Calculated properties

bare Co(0001) surface, N atom (bonded to N and C, and to 2 Co of the surface) of intact adsorbed benzotriazole, θ = 1.19 nm⁻²; r2SCAN on r2SCAN+rVV10 geometries; Bader atomic charge q(N) in the electronic ground state: -0.74 e; final-state partial charge on N from Bader analysis, including the charge of the core hole: -0.87 e; adsorbate's uptake of Bader electrons in response to core ionisation (overstates the charge transfer): 0.90
fluorinated m-HfO2(001) with 7.6 bridging F/nm², N atom (bonded to N, and to Hf of the surface) of intact adsorbed N2, θ = 0.95 nm⁻²; r2SCAN on r2SCAN+rVV10 geometries (remark: one of several forms of this termination; the surface is metastable, as it has a lower form); Bader atomic charge q(N) in the electronic ground state: -0.17 e